Formula	System	Theory	Mean bond length d_N–Si from the defect N to its 3 nearest Si atoms (64-atom host supercell, 1×1×1 k-mesh) [angstrom]	Total spin magnetic moment [Bohr magnetons]
diamond cubic Si	N_Si center, charge -1, C3v symmetry	DFT (r2SCAN)	1.838	0